Calculations on the reaction O-Co(iPr-amd)* + HCOOH → O-Co(O2CH)* + HiPr-amd (co-reactant's ligand exchange; following O-H* + Co(iPr-amd)2 → O-Co(iPr-amd)* + HiPr-amd; the grafted Co is bonded to one O and one OH of the surface; iPr-amd = N,N'-diisopropylacetamidinato) on α-cristobalite SiO2(101) with 4.9 single silanols per nm² (1.63 nm² cell) with RPBE//r2SCAN+rVV10 (remark: not checked against measurements; the reference surface isn't in its lowest form; the reference surface relaxed to a lower form) yield a precursor-state adsorption energy before reaction (negative = bound) of -0.20 eV, an E(separated products) − E(separated reactants) of -0.50 eV, an energy of the separated products relative to the separated reactants, at the best site found of -0.63 eV, an energy of the adsorbed products relative to the separated reactants, before desorption of -0.86 eV and a desorption energy E_des (gaseous product) of 0.36 eV.